DFT results

Calculations on a Zn atom (bonded to 2 C, and to 3 Mo of the surface) of intact adsorbed ZnEt2 on Mo(110)-(2×1) with 0.5 ML of O in threefold hollow sites (coverage 0.89 per nm²) with r²SCAN+rVV10 (remark: at best metastable, as a reacted form is lower) yield a shortest bond length Zn-C of 1.97 Å, a longest bond length Zn-C of 2.06 Å, a shortest bond length Zn-Mo (to the surface) of 2.71 Å, a longest bond length Zn-Mo (to the surface) of 2.91 Å and a height above the adsorbate-free surface's top heavy atom of 1.1 Å.